Simulation summary

the H-decorated Σ9 (114)[11̄0] symmetric tilt grain boundary in fcc Ir (0.8 at/nm² of solute) was studied in RPBE (remark: the same calculation in r2SCAN missed its lab check; a lower structure may exist), where its segregation energy at the most favorable segregation site, referenced to the lowest-energy bulk Ir site (negative means segregation is favorable) equals -0.71 eV.